Computed values

## Ti4GeSi7 (C2), +3% uniaxial strain along [001]
rev-vdW-DF2 results
density of states within about 0.4 eV of the Fermi energy: 0.383 states/eV per atom

## Be12Zr (I4/mmm, tetragonal)
PBE results
density of states within about 0.4 eV of the Fermi energy: 0.190 states/eV per atom

## MgHgTe10 (C2/m, monoclinic)
PBE results
density of states within about 0.4 eV of the Fermi energy: 0.328 states/eV per atom

## Ge11C (P3m1, trigonal), biaxial ε_∥ = +0.8%, (0001) plane
r²SCAN results
density of states within about 0.4 eV of the Fermi energy: 0.071 states/eV per atom
strain energy E_s: 1.457 meV atom⁻¹
mean in-plane stress (negative in compression): 1.420 GPa

## Ti5Ge3 (P63/mcm), -2% uniaxial strain along [1-100]
PBE results
density of states within about 0.4 eV of the Fermi energy: 0.722 states/eV per atom

## Ta8C5 (R-3m, rhombohedral), +1.5% uniaxial strain parallel to [0001]
PBE results
density of states within about 0.4 eV of the Fermi energy: 0.432 states/eV per atom
strain energy E_s: 2.807 meV atom⁻¹
uniaxial stress (+ tensile, − compressive): 4.774 GPa

## Zr4TaNbMo2N8 (Fmm2, orthorhombic)
PBE results
density of states within about 0.4 eV of the Fermi energy: 0.335 states/eV per atom

## CdMnSe2 (R-3m, rhombohedral)
WC results
density of states within about 0.4 eV of the Fermi energy: 0.165 states/eV per atom
largest atomic spin magnetic moment: 4.299 Bohr magnetons